Computed values

DFT-r2SCAN gives the (100) surface plane of tetragonal Cs$_{2}$TlVSe$_{4}$ in #121 (8.4 Å thick layer) a VBM depth below vacuum of 5.4 eV.